Calculated properties

C20H19NO4 [P-1] / rVV10 / distance from N to its farthest first-shell neighbor 1.029 Å
ordered Ta0.5Nb0.5N [Cm], at a pressure of 3 GPa / r2SCAN / distance from N to its farthest first-shell neighbor 2.132 Å / ΔV/V -1.183 %
C4H5NO4S [P-1], +4.5% isotropic strain within the (001) plane / HSE06+D3 / distance from N to its farthest first-shell neighbor 1.043 Å
HfZr2N [Cmc21] / r2SCAN / distance from N to its farthest first-shell neighbor 2.314 Å
Hf4ZrTiN4O6 [Cm], at a pressure of 2 GPa / r2SCAN / distance from N to its farthest first-shell neighbor 2.204 Å / ΔV/V -1.022 %
C2H12Ga2N2 [P21/c], at 1.5 GPa / HSE06+D3 / distance from N to its farthest first-shell neighbor 1.020 Å / ΔV/V -10.71 %
Sr5N2Se2 [C2/m], at a pressure of 6 GPa / HSE06 / distance from N to its farthest first-shell neighbor 2.747 Å / ΔV/V -10.16 %
ordered Ta0.25Nb0.75N [P2_1/m], at a pressure of 12 GPa / r2SCAN (remark: doubtful: the cell's symmetry or starting geometry may have kept it from a lower structure) / distance from N to its farthest first-shell neighbor 2.297 Å / ΔV/V -3.905 %
C34H28N4 [C2/m], at 3 GPa / r²SCAN+D3(BJ) / distance from N to its farthest first-shell neighbor 1.153 Å / ΔV/V -14.58 %
C16H4Cl4N4 [P-1] / r²SCAN+D3(BJ) / distance from N to its farthest first-shell neighbor 1.383 Å
C2N2O6S2 [C2/c], at 1.5 GPa / r²SCAN+D3(BJ) / distance from N to its farthest first-shell neighbor 1.279 Å / ΔV/V -7.592 %
SnSiN2 [Ima2], at 20 GPa / r2SCAN / distance from N to its farthest first-shell neighbor 1.733 Å / ΔV/V -10.63 %
C9H8ClNO3 [P-1], at a pressure of 1.5 GPa / HSE06+D3 / distance from N to its farthest first-shell neighbor 1.372 Å / ΔV/V -9.409 %
Sc2AlGaN4 [Pm], at a pressure of 5 GPa / PBEsol / distance from N to its farthest first-shell neighbor 2.205 Å / ΔV/V -6.479 %
C5H10N2O5 [C2/c], at a pressure of 1 GPa / rVV10 / distance from N to its farthest first-shell neighbor 1.027 Å / ΔV/V -4.742 %
C38H40Cl6N6O2S2 [P-1] / rVV10 / distance from N to its farthest first-shell neighbor 1.469 Å
Ba4Zn2PNAs2 [Pm], -0.5% isotropic strain within the (001) plane / r2SCAN / distance from N to its farthest first-shell neighbor 1.918 Å / strain along the (001) plane normal 0.461 %
AgCNSe [Pnnm], +1.2% biaxial strain in the (010) plane / r2SCAN / distance from N to its farthest first-shell neighbor 1.169 Å / strain along the (010) plane normal -0.755 %
C6H8Cl2N2Pd [P2/c], +2% isotropic strain within the (010) plane / r²SCAN+rVV10 / distance from N to its farthest first-shell neighbor 1.028 Å
wurtzite-derived Mg2PN3, +1.2% isotropic strain within the (100) plane / HSE06 / distance from N to its farthest first-shell neighbor 1.695 Å / strain along the (100) plane normal -0.766 %
C2H2BClF3N [P-1], at a pressure of 0.5 GPa / r²SCAN+D3(BJ) / distance from N to its farthest first-shell neighbor 1.142 Å / ΔV/V -3.348 %
N [P2_1], at a pressure of 1 GPa / r²SCAN+D3(BJ) / distance from N to its farthest first-shell neighbor 1.106 Å / ΔV/V -12.82 %
C6H2Br2N2O [P212121] / r²SCAN+D3(BJ) / distance from N to its farthest first-shell neighbor 1.366 Å
AgC2N3 [Pnma] / r2SCAN / distance from N to its farthest first-shell neighbor 1.287 Å
InB3N2P2 [Pmm2], -3% isotropic strain within the (010) plane / r²SCAN+rVV10 / distance from N to its farthest first-shell neighbor 1.619 Å / strain along the (010) plane normal 0.369 %
C28H16N2 [C2/c], at a pressure of 6 GPa / rVV10 / distance from N to its farthest first-shell neighbor 1.345 Å / ΔV/V -18.52 %
C6Al2Cl10N2S4 [P-1], at a pressure of 1 GPa / r²SCAN+D3(BJ) / distance from N to its farthest first-shell neighbor 1.339 Å / ΔV/V -6.218 %
C5H5FBrN [P2_1/m], at a pressure of 3 GPa / HSE06+D3 / distance from N to its farthest first-shell neighbor 1.059 Å / ΔV/V -16.90 %
orthorhombic Ta3N5, uniaxial strain ∥ [001]: +1.5% / r2SCAN / distance from N to its farthest first-shell neighbor 2.266 Å / mean transverse normal strain -0.367 %
C10H6Tl2F4N4 [C2/m], at a pressure of 1 GPa / r²SCAN+D3(BJ) / distance from N to its farthest first-shell neighbor 1.357 Å / ΔV/V -6.170 %
BaSrNH [Cm], +2% biaxial strain in the (010) plane / r2SCAN / distance from N to its farthest first-shell neighbor 2.833 Å / strain along the (010) plane normal -0.931 %
C2N2S2Se [Pnma], at a pressure of 0.5 GPa / r²SCAN+D3(BJ) / distance from N to its farthest first-shell neighbor 1.163 Å / ΔV/V -3.450 %